First-principles data

With HSE06 hybrid DFT, we obtain for PrO(NO3) (No. 39) (remark: 4f levels left out) a computed Eg (direct) of 4.86 eV.

Calculations on Mg8ZnBe7Te16 (No. 82) with HSEsol yield a ΔHf of -0.73 eV/atom.

With r2SCAN meta-GGA, we obtain for the (100) surface of Ba2AgZn3 (Fmmm) a surface energy of 0.63 J/m².

Calculations on Cu2MgZrSe4 (No. 121) with r2SCAN+rVV10 yield a cell volume per atom of 23.7 Å^3/atom.

Calculations on Pr4Rh3Cu (No. 25) with r2SCAN+rVV10 yield a density of 8.40 g/cm3, a decomposition energy (negative if stable) of -2 meV/atom and a total density of states (TDOS) at EF of 0.64 per eV per atom.

With r2SCAN meta-GGA, we obtain for an ordered Zr1.5Ti0.5Cu(102) slab (No. 99) a surface energy of 1.91 J/m².

With r2SCAN+rVV10, we obtain for InSbO3 (No. 148) a layer exfoliation energy of 19.32 meV Å⁻².

With r2SCAN meta-GGA, we obtain for ScMoO4 (No. 60) a largest local moment of 0.51 Bohr magnetons, a spontaneous magnetization of 0.00 T and a min(E_non-FM) − EFM of -3 meV per magnetic atom.

With r2SCAN meta-GGA, we obtain for a Sc2MgO(10-10) slab (No. 194) a work function φ of 3.41 eV.

With r2SCAN meta-GGA, we obtain for monoclinic Y2MoO6 an ε_elec from r2SCAN of 4.37.

With HSE06 hybrid DFT, we obtain for AgAl3As2Te2 (P-4m2) a computed bandgap of 1.56 eV.

Calculations on SnWO4 (No. 52) with QSGW yield a computed bandgap of 2.96 eV. In the lab, SnWO4 (Pnna) shows a band gap of 1.7 eV (α (orthorhombic), indirect, approximate).

Calculations on Ba2TaN3 (C2/c) with r2SCAN+rVV10 yield an elongation of the equilibrium morphology of 1.346, an equilibrium morphology flatness of 1.28, an area fraction of the dominant facet family in the Wulff shape of 41 %, a mean surface energy of the equilibrium morphology of 0.91 J/m², a 5 nm particle formation energy of -1.210 eV/atom and a particle sphericity from the Wulff construction of 0.84.

Calculations on Li3Bi3Si2O10 (No. 7) with r2SCAN meta-GGA yield a B0 of 45 GPa.

With r2SCAN meta-GGA, we obtain for a RuRh(100) slab (No. 51) a work function φ of 5.15 eV.

With r2SCAN meta-GGA, we obtain for a Sr2FeTaO6(11-3) slab (No. 14) a surface energy of 1.27 J/m².

Calculations on Rb2Bi3 (No. 69) with r2SCAN+rVV10 yield an elongation of the equilibrium morphology of 1.03, an equilibrium morphology flatness of 1.251, a mean surface energy of the equilibrium morphology of 0.25 J/m², a 5 nm particle formation energy of -0.297 eV/atom and a particle sphericity from the Wulff construction of 0.89.

Calculations on CsC2N5 (No. 15) with r2SCAN meta-GGA yield a ΔHf of 0.06 eV/atom.

With a search for surface states (r2SCAN), we obtain for Cu2ZnSiTe2S2 (C2) (face: (3 0 -1)) a computed energy range of the band gap covered by surface states of 0.69 eV, a computed energy by which filled surface states extend into the bandgap of 0.01 eV and a computed in-gap extent of unoccupied surface states below the bulk CBM of 0.68 eV.

Calculations on interstitial Mg in BiAlS3 (Ama2) with the study of a defect in DD-RSH-CAM (with r2SCAN+rVV10's lattice and size correction) yield a DD-RSH-CAM donor ionization energy of 0.83 eV, a defect acceptor ionization energy EA − EV from DD-RSH-CAM of 2.20 eV and a DD-RSH-CAM depth of the defect's deepest level from the nearer band edge of 0.83 eV.

Calculations on U3Pt5Si (No. 46) with r2SCAN meta-GGA yield a cell volume per atom of 19.4 Å^3/atom.

Calculations on a TiPd3In(100) slab (No. 15) with r2SCAN meta-GGA (remark: on (100), with the saddle 0.70 eV below the gas) yield an energy barrier for dissociating gaseous H2O on the surface (r²SCAN) of 0.00 eV.

With r2SCAN+rVV10, we obtain for Nd3BiTe2 (No. 65) a B0 of 62 GPa.

Calculations on Hf3CN2 (No. 71) with r2SCAN meta-GGA yield a total magnetic moment per atom of 0.00 μ_B/atom.

Calculations on Fe incorporated on the Si sublattice in CaSiP2 (No. 92) with the study of a defect (r2SCAN, against HSE06's band edges) yield a mid-gap defect formation energy in the most favourable chemical-potential limit of 2.36 eV.

With r2SCAN+rVV10, we obtain for Hf2MoO6 (No. 14) a B0 of 246 GPa.

With r2SCAN meta-GGA, we obtain for the (130) surface of BiMg2O2(PO4) (Cmcm) an ionization potential of 5.48 eV.

With r2SCAN meta-GGA, we obtain for HfRh3B (No. 221) an elongation of the equilibrium morphology of 1, an equilibrium morphology flatness of 1, a mean surface energy of the equilibrium morphology of 2.309 J/m², a 5 nm particle formation energy of -0.576 eV/atom and a particle sphericity from the Wulff construction of 0.98.

Calculations on the (110) surface of Na2TeO4 (Pbcn) with r2SCAN meta-GGA yield a surface energy of 0.50 J/m².

Calculations on La2Sn2O7 (No. 227) with r2SCAN meta-GGA yield a computed bandgap of 3.52 eV. Experiment gives it an optical gap of 3.93 eV (cubic, hydrothermal powder, 13 nm crystallites, from absorption edge, UV-vis diffuse reflectance).

Calculations on Ti7TaN8 (No. 225) with GGA-PBEsol yield a shear modulus μ of 196 GPa and a modulus of elasticity of 484 GPa.

Calculations on CrGeSbO6 (P42nm) with the spin-polarised Bethe-Salpeter equation (on G0W0's levels from HSE06) yield an Edd (lowest exciton, BSE) of 2.01 eV.